Crystal  Space group  Functional  Result
Sc6MgIn  P4/mmm, tetragonal  DFT (r2SCAN)  worst-axis ρ0λ 29.1 ×10⁻¹⁶ Ω m²; spin polarization P of the electric current 10 %
CsSn4O8  I4/m, tetragonal  DFT (r2SCAN)  worst-axis ρ0λ 78.2 ×10⁻¹⁶ Ω m²
CaZrAu2Ga2  P-6m2, hexagonal  DFT (r2SCAN)  worst-axis ρ0λ 25.9 ×10⁻¹⁶ Ω m²
SrNiSiN  P4/nmm, tetragonal  DFT (r2SCAN)  worst-axis ρ0λ 51.9 ×10⁻¹⁶ Ω m²
Ca3Ag2  P4/mbm, tetragonal  DFT (r2SCAN)  worst-axis ρ0λ 17.5 ×10⁻¹⁶ Ω m²
Mg2Pd3Au  Cmmm, orthorhombic  DFT (r2SCAN)  worst-axis ρ0λ 16.4 ×10⁻¹⁶ Ω m²
LaCoNiP2  I-4m2, tetragonal  DFT (r2SCAN)  worst-axis ρ0λ 16.3 ×10⁻¹⁶ Ω m²; spin polarization P of the electric current 23 %
Ni2IrSi  Fmmm  DFT (r2SCAN)  worst-axis ρ0λ 19.0 ×10⁻¹⁶ Ω m²; spin polarization P of the electric current 41 %
Fe2RhPt6  C2/m  DFT (r2SCAN)  worst-axis ρ0λ 15.1 ×10⁻¹⁶ Ω m²; spin polarization P of the electric current 43 %
Ac4NiRhBr2  P2/m  r2SCAN+rVV10  worst-axis ρ0λ 250 ×10⁻¹⁶ Ω m²
FeTa4S8  P6_3/mmc, hexagonal  DFT (r2SCAN)  worst-axis ρ0λ 64.4 ×10⁻¹⁶ Ω m²; spin polarization P of the electric current 16 %
La4IrGa3  Pmm2, orthorhombic  DFT (r2SCAN)  worst-axis ρ0λ 34.8 ×10⁻¹⁶ Ω m²
Nb5Ni4P4  I4/m, tetragonal  DFT (r2SCAN)  worst-axis ρ0λ 25.4 ×10⁻¹⁶ Ω m²
La12Si5Bi  Immm, orthorhombic  DFT (r2SCAN)  worst-axis ρ0λ 57.3 ×10⁻¹⁶ Ω m²; spin polarization P of the electric current 6 %
Pd6Ag5Te  Immm, orthorhombic  DFT (r2SCAN)  worst-axis ρ0λ 21.1 ×10⁻¹⁶ Ω m²
Ti9Ta4Al11  Cmmm, orthorhombic  DFT (r2SCAN)  worst-axis ρ0λ 26.2 ×10⁻¹⁶ Ω m²; spin polarization P of the electric current 6 %
Cu2AgZn2  P4/mbm, tetragonal  DFT (r2SCAN)  worst-axis ρ0λ 12.5 ×10⁻¹⁶ Ω m²
ScZrAg  C2/m, monoclinic  DFT (r2SCAN)  worst-axis ρ0λ 23.8 ×10⁻¹⁶ Ω m²
CaLa2Ag6  P6/mmm  DFT (r2SCAN)  worst-axis ρ0λ 16.3 ×10⁻¹⁶ Ω m²
La2Co5Si4  Fmmm, orthorhombic  DFT (r2SCAN)  worst-axis ρ0λ 22.3 ×10⁻¹⁶ Ω m²; spin polarization P of the electric current 64 %
NbMnIr6  P-6m2, hexagonal  DFT (r2SCAN)  worst-axis ρ0λ 15.6 ×10⁻¹⁶ Ω m²
Zr2Pd2Zn  P4/mbm, tetragonal  DFT (r2SCAN)  worst-axis ρ0λ 17.3 ×10⁻¹⁶ Ω m²
Ba5Zn4Al  P4/mmm, tetragonal  DFT (r2SCAN)  worst-axis ρ0λ 26.1 ×10⁻¹⁶ Ω m²
Zr2TiRu5B2  P4/mbm, tetragonal  DFT (r2SCAN)  worst-axis ρ0λ 17.5 ×10⁻¹⁶ Ω m²